Calculated properties

GaN, Ca on the Ga site next to a missing N atom, net charge +1, electron spin 1/2, roughly Cs local symmetry by DD-PBE0 on HSE06 geometries → combined contribution of all calcium atoms to the net spin magnetisation 0.13 electrons, combined contribution of all gallium atoms to the net spin magnetisation 0.54 electrons, combined contribution of all nitrogen atoms to the net spin magnetisation 0.33 electrons
beta-Ga2O3, Ca on the Ga site next to Ti on the Ga site, S = 1/2 center of charge +1 and roughly C1 symmetry, on one Ga site coordinated by 6 O at 2.00 Å on average and another by 6 O at 2.00 Å on average by r2SCAN on HSE06 geometries → combined contribution of all calcium atoms to the net spin magnetisation 0.00 electrons, combined contribution of all gallium atoms to the net spin magnetisation -0.02 electrons, combined contribution of all oxygen atoms to the net spin magnetisation 1.02 electrons, combined contribution of all titanium atoms to the net spin magnetisation 0.00 electrons
m-ZrO2, Ca on the Zr site next to F on the O site, 0 charge state, spin-1/2, at the O site with 3 Zr neighbors at an average distance of 2.09 Å, near-C1 symmetry by DD-PBE0 on HSE06 geometries (remark: this charge is never the stable one) → combined contribution of all calcium atoms to the net spin magnetisation 0.01 electrons, combined contribution of all fluorine atoms to the net spin magnetisation 0.00 electrons, combined contribution of all oxygen atoms to the net spin magnetisation 1.01 electrons, combined contribution of all zirconium atoms to the net spin magnetisation -0.03 electrons